First-principles data

r2SCAN+rVV10 predicts that a ferroelectric o-phase (Pca21) Hf₀.₅Zr₀.₅O₂ (001) layer between two grounded Ru (0001) contacts (8 cation planes thick, ordered alloy, hcp Ru strained to fit the film, abrupt single-domain model, polarization counted from cubic fluorite, polarized from bottom to top, with one O vacancy in the outermost layer at the bottom interface, one per 79 Å², neutral cell) (remark: not checked against measurements; the electrode is strained by up to 5.9%) has a formation energy of a vacancy with respect to O₂ at 0 K, without correction of 3.55 eV, a net electrons gained by the bottom electrode's host atoms from the defect (QTAIM) of 0.81 and a Bader electron transfer from the defect to the top electrode atoms of 0.06. PBEsol with a finer k-mesh on r2SCAN+rVV10 geometries predicts that a ferroelectric o-phase (Pca21) Hf₀.₅Zr₀.₅O₂ (001) layer between two grounded Mo (110) contacts (8 cation planes thick, ordered alloy, bcc Mo strained to fit the film, abrupt single-domain model, polarization counted from cubic fluorite, polarized from bottom to top, with one O vacancy between cation planes 6 and 7 from the bottom, on a site that is threefold in the bulk, one per 79 Å², neutral cell) (remark: not checked against measurements) has a formation energy of a vacancy with respect to O₂ at 0 K, without correction of 6.35 eV. LDA on r2SCAN+rVV10 geometries gives a shorted metal-ferroelectric-metal structure of Pca2_1 Hf₀.₅Zr₀.₅O₂(001) with Ti-terminated TiN(111) as top and bottom electrodes (8 cation planes thick, ordered alloy, rock-salt TiN strained to fit the film, abrupt single-domain model, polarization counted from cubic fluorite, polarized from bottom to top, with one O vacancy between cation planes 7 and 8 from the bottom, on a site that is fourfold in the bulk, one per 79 Å², neutral cell) (remark: not checked against measurements; the film became distorted at an interface) a formation energy of a vacancy with respect to O₂ at 0 K, without correction of 5.97 eV. RPBE on r2SCAN+rVV10 geometries predicts that ferroelectric orthorhombic (Pca2_1) Hf₀.₅Zr₀.₅O₂(001) sandwiched between RhAl(110) electrodes under short-circuit conditions (8 cation planes thick, ordered alloy, CsCl-type RhAl strained to fit the film, abrupt single-domain model, polarization counted from cubic fluorite, polarized from bottom to top, with one O vacancy in the outermost layer at the bottom interface, one per 79 Å², neutral cell) (remark: not checked against measurements) has a formation energy of a vacancy with respect to O₂ at 0 K, without correction of 2.85 eV. PBEsol with a finer k-mesh on r2SCAN+rVV10 geometries gives a shorted capacitor of polar (Pca21) ZrO2 (111) between Ru(0001) electrodes (6 cation planes thick, hcp Ru strained to fit the film, abrupt single-domain model, polarization counted from cubic fluorite, polarized from bottom to top, with one O vacancy in the outermost layer at the bottom interface, one per 46 Å², neutral cell) (remark: not checked against measurements) a formation energy of a vacancy with respect to O₂ at 0 K, without correction of 3.43 eV.